DFT results

tetragonal ZrGeSb (P4/nmm, No. 129) | r²SCAN | elastic shear modulus: 79 GPa | E: 189 GPa
tetragonal Sr₂ZnReO₆ (101) surface (I4/m, No. 87) | r²SCAN | surface energy per unit area: 0.91 J/m²